DFT results

1. CuAu3S2 (C2/c): r2SCAN gravimetric O2 uptake in the first step 8.9 %